formula; space group; case; functional; result
cubic antiperovskite Ca3GeO; Pm-3m; temperature: 300, doping: 18; r2SCAN; "peak thermoelectric power factor (PF) for holes at 300 K with a constant relaxation time of 10 fs 7.0 μW/(cm K²); maximum p-type power factor along the best axis at 300 K (τ = 10 fs) 7.0 μW/(cm K²)"
CdGaSbTe; R3m; temperature: 300, bands: hse06, doping: 20; Boltzmann transport at a constant relaxation time (r²SCAN's bands fitted to HSE06's, with spin-orbit coupling); "peak thermoelectric power factor (PF) for holes at 300 K with a constant relaxation time of 10 fs 3.6 μW/(cm K²); maximum p-type power factor along the best axis at 300 K (τ = 10 fs) 3.8 μW/(cm K²); p-type power factor anisotropy at 300 K (best-axis peak over worst-axis value at the same doping) 1.0"